First-principles data

* Zr3TaS8 [R-3m], sheet, 3 layers: HSE06+D3(BJ) work function 5.3 eV
* Pu2Rh2In [P4/mbm]: DFT-LDA volume 20 Å³ per atom
* Al3Ga2NP4 [P1]: MACE-MPA-0+D3(BJ) (machine-learned potential) volume 18 Å³ per atom
* Rh2AuIn [P4/mmm]: LAK density of states within about 0.4 eV of the Fermi level 0.812 states/eV per atom
* tavorite-type LiFeSO4F, V_Fe× (site 1 of 2), 32-atom supercell: DFT (r2SCAN) (remark: doubtful: the moment doesn't fit the electron count, so bands are partly filled on this k-mesh) computed widest gap near the Fermi level 1.891 eV, computed gap between filled and empty levels 0.000 eV
* ordered GaTe0.25Se0.5S0.25 [P3m1], Sb_S, site fraction 1/4: r²SCAN+D3(BJ) lattice constant a 3.846 Å, lattice constant c 15.92 Å, mean distance from the doped site to its 3 nearest neighbours 2.583 Å, change in volume per atom 1.596 %
* Mg5Sb [Cmmm], (1 0 0) face, film 6.6 angstroms in thickness: DFT (r2SCAN) mean distance to the nearest neighbour 3.105 Å, distance between the film's outermost nuclei 4.522 Å, shortest distance between two atoms 3.084 Å
* AuAgIn [P3m1], V_Au× (site 2 of 4), supercell size: 48 atoms, reference: pure elements: PET-OMat-S (machine-learned potential) formation energy 0.5 eV
* YCu4 [I4/mmm], (0 0 1) face, film 6.7 angstroms in thickness: HISS computed band gap 0.0 eV
* Sr4Ru2CoNiSi4 [I-42m]: DFT (r2SCAN) volume 24 Å³ per atom
* Rb4KI5 [I4/mmm]: DFT (PBEsol) mean electron effective mass 0.32 electron masses
* Sc2TiMnSi2 [P-4m2]: DFT (r2SCAN) (remark: doubtful) net magnetic moment 0.2 μB per atom
* C49 HfGe2, (1 0 0) face, film 9.5 angstroms in thickness: WC (remark: doubtful: the cell's symmetry or starting geometry may have kept it from a lower structure) work function 4.5 eV
* Mn6Ge2P [P-62m], (10-10) face, film 5.5 angstroms in thickness: hybrid DFT (HSE06) density of states within about 0.2 eV of the Fermi level 0.410 states/eV per atom, spin polarisation near the Fermi level -51.15 %, largest spin moment on one atom 4.082 μB
* TiNb [I4/mmm], (1 1 0) face, film 11.4 angstroms in thickness: vdW-DF2 (remark: doubtful: it includes the strain energy of another functional's geometry) surface energy 1.6 J/m²
* Ti3SiO8 [Pm], Bi substituting for Ti (site 3 of 3), 1 in 6: DFT (PBEsol) net spin moment of the cell 1 μB, largest spin moment on one atom 0.148 μB
* MnBi2GeS6 [R3], Sb_Bi (site 1 of 2), site fraction 1/6: DFT (r2SCAN) (remark: not the ground state; doubtful: the cells may be in different spin or electronic states, so their differences needn't come from the stated change) substitution energy -0.4 eV
* MgPbBr4 [P2/m]: r²SCAN+D3(BJ) hole mass (harmonic mean over directions) 0.867 m_e
* Hf4CN3 [P4/mmm], V_C×, 32-atom supercell: DFT (r2SCAN) mean outward shift of the defect site's first shell of neighbours 0.035 Å, largest shift of a host atom 0.051 Å
* Au8Ge [I4/mmm], neutral Ge-on-Au antisite (next to 11 Au and 1 Ge), 27-atom cell, Ge-rich: DFT (r2SCAN) formation energy 0.5 eV
* Mg2SiTe4 [I-42m], Sb_Te, site fraction 1/20: WC (remark: doubtful) computed widest gap near the Fermi level 1.062 eV
* RhAs, (100) film, about 11 Å thick, with Sb for the outermost As: hybrid DFT (HSE06) work function 4.6 eV
* NaBTiO4 [I-4]: DFT (PBEsol) (remark: doubtful) hole mass (harmonic mean over directions) 3.352 m_e
* In3Ga4P2As5 [Cm]: hybrid DFT (HSE06) bulk modulus 68 GPa
* BiSb2GaSe6 [Cm], sheet, 1 ML: HSEsol+SOC (remark: doubtful) ionization potential 5.9 eV
* CaZr4Zn5 [P4/mmm], (1 1 0) face, film 9.5 angstroms in thickness: vdW-DF-C09 density of states within about 0.2 eV of the Fermi level 0.896 states/eV per atom
* Sr3V2O8 [R-3m], P substituting for O (5-fold site), 1 in 32: hybrid DFT (HSE06) lattice constant a 5.819 Å, lattice constant c 19.97 Å, mean distance from the doped site to its nearest neighbour 2.228 Å, change in volume per atom 4.188 %
* Ca2BiI [R-3m], V_I×, 28-atom supercell: DFT (r2SCAN) net spin moment of the cell 1 μB, largest spin moment on one atom 0.015 μB
* NbCo2Al3 [P4/mmm], (1 1 0) face, film 6.0 angstroms in thickness: DFT (PBEsol) surface energy 2.3 J/m²
* RbTlBr3 [R-3], V_Tl× (site 2 of 2), 40-atom supercell: rSCAN computed gap between filled and empty levels 0.000 eV
* SrZn3 [R-3m], (11-20) face, film 6.5 angstroms in thickness: OFR2 (remark: doubtful: it includes the strain energy of another functional's geometry) surface energy 0.9 J/m²
* GeTe2 [P-3m1]: SCAN+rVV10 density of states within about 0.4 eV of the Fermi level 0.530 states/eV per atom